First-principles data

Cs2Ge2Cl3Br3 (space group P-4m2) | HSE06 hybrid DFT | calculated band gap: 1.38 eV
Ga3Te2Se, ultrathin sheet, +4.5% in-plane biaxial strain | RPBE | calculated band gap: 1.04 eV
ordered LiTa0.5Nb0.5O3 (space group Pmm2), strained +2.4% in shear between [010] and [001] | DFT (PBEsol) | calculated band gap: 1.85 eV
AlPd (space group Pm-3m), using the PdIn cell parameters | DFT (PBEsol) | calculated band gap: 0.00 eV
silicon | r2SCAN meta-GGA | calculated band gap: 0.77 eV; vs lab value: band gap 1.12 eV (cubic, 298 K)
Ge3Si (space group P3m1), -0.5% uniaxial strain along [0001] | DFT (PBEsol) | calculated band gap: 0.00 eV
SnSSe, ultrathin sheet | RPBE | calculated band gap: 1.03 eV
ordered W0.5Mo0.5S1.5Se0.5 (space group P3m1), (0001) biaxial strain, ε∥ = +2%, ε⊥ = 0 | optB88-vdW | calculated band gap: 0.60 eV